| Formula | Space group | Method | Crystal density [g/cc] | Energy of cohesion [eV atom⁻¹] |
|---|---|---|---|---|
| OsSbP | Pmn21 | r²SCAN | 10.51 | 4.96 |